Simulation summary

| crystal | space group | method | lowest ω_opt(Γ) (< 0 if imaginary) [cm⁻¹] | Tr(κL)/3 at 300 K [W/m-K] | lattice thermal conductivity perpendicular to the c axis at 300 K [W/m-K] | lattice thermal conductivity κL along c at 300 K [W/m-K] | isotopically pure lattice thermal conductivity κ_pure at 300 K, averaged over x, y and z [W/m-K] |
|---|---|---|---|---|---|---|---|
| rhombohedral ordered In0.75Ga0.125Al0.125As | #160 | DFT-r2SCAN | 24.48 | 15.02 | 16.58 | 11.92 | 15.06 |